DFT results

According to r2SCAN meta-GGA, barium metasilicate [Pna2_1, orthorhombic] has a magnetic moment of 0.00 Bohr magnetons per atom.
According to r2SCAN meta-GGA, lead metastannate [Imma, orthorhombic] has a magnetic moment of 0.00 Bohr magnetons per atom.